Formula  System  Method  Remark  Result
Si(001)-(2×1):H surface (termination intact outside the sites involved)  band of the Ge-H stretch of GeH bonded to Cl and two Si (one mode per cell) at the reacting site before the step Cl* + H* → HCl(g) (with one atom from each of two neighbouring top atoms that aren't dimerised (GeH-Cl and GeH-H); each site atom also has an outer H), cell area 2.4 nm²  DFT (PBEsol)  -  harmonic wavenumber 1957 cm-1
alpha-cristobalite SiO₂ (101) surface carrying 4.9 × 10¹⁴ single silanols/cm²  band of the C-C stretch of CH bonded to two C and Ru (the higher in wavenumber of 2 such; 2 modes per cell) at the reacting site after the step O-H* + RuCp2 → O-Ru(C5H5)* + CpH, cell area 1.6 nm²  rev-vdW-DF2  such values missed their lab check in r2SCAN+rVV10; the product may have lower forms  harmonic wavenumber (intensity-weighted mean) 1341 cm-1
clean monoclinic HfO₂(-111) surface  gain peak (mostly the antisymmetric deformation of CH3 bonded to N; the lower in wavenumber of 2 such) in the infrared difference spectrum (after less before, reacting groups only, field normal to the surface, 20 cm-1 line width) of the step SiMe3(NMe2) → SiMe3* + NMe2*, cell area 1.3 nm²  r2SCAN+rVV10  such values missed their lab check in r2SCAN+rVV10; the product may have lower forms  harmonic wavenumber 1509 cm-1